First-principles data

We ran CCSD(T)//ωB97X-D3(BJ) on the gas-phase dissociative ionization e⁻ + CuCl(SMe2) → CuCl + Me2S⁺ + 2 e⁻ (remark: not checked against measurements) and found that its thermodynamic energy threshold E_thr at 0 K is 10.58 eV.

When the scandium copper silicide ScCu₂Si₂ (I4/mmm, No. 139) ((001) top surface, current along [100], single crystal with fully diffuse surfaces) is calculated with r²SCAN + a Boltzmann size-effect model (remark: not checked against measurements; its bulk resistivity comes from a calculation that missed its lab check), the line resistivity at 295 K (5 nm CD, aspect ratio 1) is 47.8 μΩ cm, the line resistivity at 295 K (10 nm CD, aspect ratio 1) is 28.5 μΩ cm and the line resistivity at 295 K (20 nm CD, aspect ratio 1) is 18.6 μΩ cm.

When the aqueous cleavage of the Si-Si bond of SiH(OH)-SiH2 in the ring SiH(OH)(SiH2)3 (a cluster model of amorphous silicon) by water (3 further explicit waters, in pure water, direct path with no adduct) is calculated with B3LYP-D4/C-PCM (remark: this method missed its lab check), the free energy difference at 25 °C between the two points that fix the ωB97M-V barrier (upper minus lower) is 72.4 kJ/mol.

We ran HSE06 on r²SCAN+rVV10 geometries on antipolar orthorhombic (Pbca) ZrO2 with In on 6.25% of the cation sites and compensating vacancies on 1.56% of the O sites (stress-free, one quasi-random Zr30In2O63 cell) (remark: not checked against measurements) and found that its energy difference from the polar Pca2_1 phase, E − E(Pca2_1) is -4.3 meV per formula unit.

We ran HSE06 on the Fᵢ–B_Si complex in 4H-SiC (P6₃mc, No. 186) (in its lowest form at each charge) (remark: the pair may not be bound; its two charges lie on unlike sites or axes; not checked against measurements) and found that its E(0/-2) - E_VBM is 2.20 eV, its pressure coefficient of ε(0/-2) − EV is -2 meV/GPa and its pressure coefficient of the energy separation from the (0/-2) level up to the CBM is 5 meV/GPa.

We ran HSE06 on r²SCAN geometries on an In atom (neighbours O at 2.14, 2.14, 2.15, 2.16 and 2.18 Å; nearest metal Zn at 2.93 Å; 4.56 Å from the defect) at an O vacancy (charge +1; the missing O was bonded to 2 In and 1 Zn; nearest metals In at 2.0 Å, In at 2.1 Å, Zn at 2.3 Å, Zn at 2.9 Å and Ga at 3.6 Å) in In-Ga-Zn oxide (amorphous, 2:1:2 metal atomic ratio) (remark: not checked against measurements; a learned potential made the glass; it may ionize in a larger cell; this method's Ga and In couplings were 30 to 70% too small in two measured radicals; the isotropic part lacks core polarization; this form is never the stable one in HSE06) and found that its ¹¹⁵In isotropic hyperfine coupling constant is 108 MHz, its ¹¹⁵In hyperfine coupling tensor principal component (smallest in magnitude) is 107 MHz, its ¹¹⁵In HFCC (intermediate-magnitude principal component) is 108 MHz and its principal ¹¹⁵In hyperfine coupling constant of greatest magnitude is 109 MHz.

When the reaction Si2H5* → SiH(SiH3)* + H* (decomposition of an adsorbed fragment; the group's H moves to a surface Si atom that is two bonds from its site, and its Si atom bonds to a surface Si atom that is two bonds from its site) at the two atoms of one dimer (Si-Si2H5 and Si-H) on otherwise clean Si(001)-2×1 (2.36 nm² cell) is calculated with transition-state theory on RPBE//r²SCAN+rVV10 (remark: r2SCAN+rVV10 missed its lab check on barriers; a bare dimer is flat rather than buckled in some state; a lower path may exist; other bonds change too), the log k (base 10, s⁻¹), 400 °C is 5.9, the log k (base 10, s⁻¹), 600 °C is 7.8, the log k (base 10, s⁻¹), 800 °C is 9.0 and the log k (base 10, s⁻¹), 1000 °C is 9.8.

We ran HISS on H_i near the pseudomorphic Si₀.₅Ge₀.₅/Si(001) interface (4.2 Å into the Si0.5Ge0.5 from interface 1, bonded to 2 Si at charge +1, bonded to 1 Si at charge -1) (remark: one site in one model; a metastable level in HSE06; the same calculation in HSE06 missed its lab check) and found that its E(+1/0) − EV, with EV of Si₀.₅Ge₀.₅ is 0.68 eV and its E(0/-1) − EV, with EV of Si₀.₅Ge₀.₅ is 0.30 eV.

We ran r2SCAN on an In atom (neighbours O at 2.07, 2.08, 2.15, 2.18 and 2.25 Å; nearest metal Zn at 2.97 Å; 4.83 Å from the defect) at an O vacancy (charge +1; the missing O was bonded to 1 In and 2 Zn; nearest metals Zn at 1.6 Å, In at 2.0 Å, Zn at 2.5 Å, Zn at 3.3 Å and Zn at 3.4 Å) in In-Ga-Zn oxide (amorphous, 2:1:3 metal atomic ratio) (remark: a learned potential made the glass; the structure isn't a minimum in HSE06; it may ionize in a larger cell; this form is never the stable one in HSE06) and found that its atomic s spin population ρs in the PAW sphere is 0.003 electrons, its p-electron spin moment of the atom within its PAW sphere is 0.001 electrons and its d contribution to the atomic spin moment inside the PAW sphere is 0.000 electrons.

We ran r²SCAN+rVV10//rev-vdW-DF2 on cyclo[CH(SiH)CHCHCHCH]* → cyclo[CH(Si)CHCHCHCH]* + H* on CsCl-type RuSi(110) with mixed Ru/Si termination (remark: the same calculation in rev-vdW-DF2 missed its lab check) and found that its activation energy from the adsorbed reactant is 0.77 eV.

We ran HSE06 (partly with r²SCAN force constants) + T-matrix and Boltzmann transport on the Bᵢ defect in gallium nitride GaN (charge +3, no free-carrier scattering, 1e20 defects/cm³) (remark: the same calculation in r2SCAN missed its lab check on dopants that give free carriers; the defect's scattering is probably a little low; from a small supercell, whose images affect the defect strongly) and found that its mean defect scattering rate of 1 THz phonons is 0.49 ns⁻¹, its mean defect scattering rate of 1.5 THz phonons is 4.9 ns⁻¹, its mean defect scattering rate of 2 THz phonons is 79 ns⁻¹, its mean defect scattering rate of 3 THz phonons is 100 ns⁻¹, its mean defect scattering rate of 4 THz phonons is 93 ns⁻¹ and its mean defect scattering rate of 6 THz phonons is 130 ns⁻¹.

We ran r²SCAN with half a core hole on an O atom (neighbours Ga at 1.83 Å (which has 4 O), Ga at 1.86 Å (3 O), Zn at 1.97 Å (4 O); 3.02 Å from the defect) at an O vacancy (charge 0; the missing O was bonded to 1 In, 1 Ga and 1 Zn; nearest metals Zn at 1.3 Å, Ga at 2.0 Å, In at 2.4 Å, Ga at 3.2 Å and Ga at 3.5 Å) in amorphous InGaZnO₄ generated with a cooling rate of 270 K/ps (remark: such values missed their lab check; a learned potential made the glass) and found that its oxygen K-edge absorption threshold shift ΔE relative to the same atom in the absence of the defect is -0.81 eV and its O K-edge XAS spectral centroid relative to that of the same atom in the absence of the defect is 0.03 eV.

We ran r²SCAN + defect scattering theory on the Bi_Nb defect in Nb (Im3̄m, No. 229) and found that its specific residual resistivity (dilute limit) is 6.32 μΩ cm per at.%.

We ran PBEsol + defect scattering theory on the V_Cu defect in Cu-Al compound CuAl (C2/m, No. 12) (the 2a Cu site, cell with β = 125°) (remark: not checked against measurements) and found that its direction-averaged residual resistivity per atomic percent in the dilute limit is 3.38 μΩ cm per at.%.

We ran r²SCAN-D4//ωB97X-D3(BJ) on gaseous Rh(O2CH)3 (name: tris(formato)rhodium) (remark: not checked against measurements) and found that its IP_vert is 9.16 eV, its adiabatic ionization potential is 9.08 eV, its vertical electron affinity is 0.63 eV, its adiabatic electron affinity EA_ad is 2.20 eV and its vertical electron detachment energy of the anion is 3.66 eV.

When a Ga atom (neighbours O at 1.77, 1.88, 1.90 and 1.92 Å; nearest metal Ga at 2.79 Å; 2.38 Å from the defect) at an O vacancy holding two H (charge +1; as two H on metals; the missing O was bonded to 2 Ga and 1 Zn; nearest metals Ga at 2.0 Å, Zn at 2.0 Å, Ga at 2.4 Å, Zn at 3.1 Å and Ga at 3.2 Å) in amorphous gallium-zinc oxide (1:1 Ga:Zn) is calculated with HSE06 on r²SCAN geometries (remark: a learned potential made the glass; the structure isn't a minimum in HSE06; this method's Ga and In couplings were 30 to 70% too small in two measured radicals; the isotropic part lacks core polarization; this form is never the stable one in HSE06), the a_iso for ⁶⁹Ga is -21.7 MHz, the principal ⁶⁹Ga hyperfine coupling constant of smallest magnitude is -17.3 MHz, the intermediate-magnitude principal value of the ⁶⁹Ga hyperfine tensor is -23.5 MHz and the principal value of A(⁶⁹Ga) with the largest magnitude is -24.3 MHz.

We ran r²SCAN with half a core hole on an O atom (neighbours In at 2.13 Å (which has 6 O), In at 2.16 Å (5 O), In at 2.27 Å (5 O), In at 2.28 Å (6 O)) in In-Ga-Zn oxide (amorphous, 5:1:3 metal atomic ratio) (defect-free, quenched sample 4, 1 eV broadening, energy scale calibrated to ZnO's measured peak) (remark: such values missed their lab check; a learned potential made the glass) and found that its O K-edge absorption onset at a cross section of 0.25 Mb is 531.72 eV, its O K-edge XAS centroid (528–548 eV) is 537.99 eV, its position of the 1st of 2 absorption peaks at the O K edge is 533.8 eV and its O K-edge absorption peak energy (2nd of 2 peaks) is 538.1 eV.

When the Ruᵢ defect in sapphire (Al₂O₃) (net spin 1 μB at charge +3 and 0 μB at charge +2, in a metastable form at charge +3) is calculated with HISS, the mass-weighted atomic displacement between the relaxed +3 and +2 charge states is 0.99 amu^½ Å and the maximum atomic displacement between charge states +3 and +2 is 0.08 angstrom.

We ran PBEsol on nickel diffusion in bulk face-centered cubic silver (remark: the same calculation in r2SCAN missed its lab check) and found that its energy of substitutional Ni above the most favourable Ni configuration there is 0.00 eV, its ΔE(Ni_Ag–V_Ag) vs. the lowest-energy Ni configuration there is 0.98 eV and its relative stability of the Ni interstitial/interstitialcy (energy above the lowest-energy Ni state there) is 2.45 eV.

When the reaction HfCp(NMe2)3 → Hf(C5H5)(NMe2)2* + NMe2* (HfCp(NMe2)3 = (cyclopentadienyl)tris(dimethylamido)hafnium) at a full inhibitor layer of isopropanol (bound by iPrOH → C3H7O* + ½ H2; 4.0 per nm²) on W(110) (clean surface) (1.48 nm² cell) is calculated with r²SCAN+rVV10, the Bader charge of the reacting W atom at the transition state is 0.21 e, the Bader charge of the reacting Hf atom at the transition state is 2.28 e and the Bader charge of the reacting N atom at the transition state is -1.16 e.

We ran r2SCAN on the Σ87 (11 -7 2)[11-2] symmetric tilt grain boundary in bcc Ta (remark: this method missed its lab check; may depend on the cell's size) and found that its grain boundary energy is 1.517 J m-2 and its areal excess volume is 0.16 angstrom.

We ran r²SCAN+rVV10 on the reaction Si-O + NH3 → Si-NH2 + H-O of one molecule with one Si-O bond in normal-density amorphous SiO₂ generated by bond switching (at one 1.61 Å bond picked as typical, with the attacked Si bonded to 4 O, and the leaving O to 2 Si at an angle of 132° to the bond, with the molecule beside it, before it reacts) (remark: the glass is a bond-switching model) and found that its Bader charge on the attacked Si atom is 3.27 e, its q_Bader(leaving O) is -1.64 e, its q_Bader(N of the molecule) is -1.19 e and its q_Bader(transferred H) is 0.41 e.

We ran non-spin-polarized r²SCAN+rVV10//rev-vdW-DF2 on N(CH₃)₃(ads) → CH₃N(CH₂)CH₃(ads) + H(ads) on IrAl(110) (remark: the same calculation in rev-vdW-DF2 missed its lab check; these minima needn't be the lowest) and found that its ETS − E_min, with min the local minimum just before the transition state is 0.327 eV and its activation energy for the back reaction from the local minimum just after the saddle point is 0.371 eV.

When Zr on Y's site in cubic Y2O3 (Ia-3) (in its lowest form at each charge) is calculated with HSE06 (remark: not checked against measurements), the lowest principal elastic dipole moment at charge -1 and EF = Ev (positive sign: defect expands the lattice) is -3.5 eV, the median eigenvalue of Pij for q = -1 and EF = Ev (positive = lattice expansion) is 0.9 eV and the elastic dipole tensor, max. principal value (q = -1, EF at VBM, > 0 for expansion) is 3.1 eV.

When Mg dissolved interstitially in a-Si:H with 10% H (Fermi level at mid-gap) is calculated with r²SCAN+rVV10 on r²SCAN geometries (remark: not checked against measurements; a learned potential made the glass; no lower charge was tried), the ground-state charge state is 0.00 e.

When the reaction Ta(NMe2)5 → Ta(NMe2)4* + NMe2* (Ta(NMe2)5 = pentakis(dimethylamido)tantalum) at a full inhibitor layer of acetylacetone (enol) (bound by Hacac → C5H7O2* + ½ H2; 2.7 per nm²) on Cu(111) (clean surface) (1.48 nm² cell) is calculated with r²SCAN+rVV10 (remark: an unconfirmed saddle; the inhibitors move aside, over an unknown barrier), the length of the reacting Ta–N bond in the transition-state structure is 3.43 angstrom and the length of the reacting N–Cu bond in the transition-state structure is 2.04 angstrom.

We ran PBEsol on a 5-atom Pt cluster on the bare AlN(101̄0) surface (unreacted with the surface) (remark: the same calculation in r2SCAN+rVV10 missed its lab check; a larger cell may hold a lower, longer shape) and found that its energy of the heaped or upright form less the flat-lying form is 0.18 eV.

We ran r²SCAN+rVV10 on a free-standing (011) film of 3 cation layers cut from non-polar orthorhombic (Pbcn) HfO2 (indexed on a 4.9 × 5.7 × 5.2 Å cell, bare) (remark: not checked against measurements; the film left that phase as it relaxed, and what it became depends on the search) and found that its cation interlayer distance d_1,2, counted from the surface and averaged over the two sides of the slab is 1.569 angstrom.

We ran rev-vdW-DF2 on Al(CH₃CH(CH₂)CH₃)F₂* on Al/Rh-terminated RhAl(110) and found that its ΔZPE of adsorption is 0 eV, its adsorbate net charge from Bader charge analysis is -0.35 e, its ΔΦ upon adsorption (1 adsorbate per 1.01 nm²) is -0.13 eV and its highest-frequency harmonic mode of the adsorbate is 3002 cm-1.

When Al(N(CH3)2)(EtCp) adsorbed on Al-terminated RuAl(100) is calculated with RPBE//rev-vdW-DF2 (remark: the same calculation in rev-vdW-DF2 missed its lab check), the energy of formation from Al(s), CH₄(g), NH₃(g) and H₂(g) is 9.80 eV.

When antipolar orthorhombic Pbca Hf₀.₅Zr₀.₅O₂ with an indium cation fraction of 18.8% and a compensating oxygen-vacancy concentration of 4.69% of O sites (stress-free, one quasi-random Hf13Zr13In6O61 cell) is calculated with PBEsol (remark: not checked against measurements; the polar phase is strongly distorted; a more distorted form of the stress-free polar phase is lower), the energy difference from the polar Pca2_1 phase, E − E(Pca2_1) is -21.5 meV per formula unit.

We ran RPBE//rev-vdW-DF2 on CH₃CO* → CH₃* + CO* on Rh(111) and found that its activation energy from the adsorbed reactant is 1.25 eV.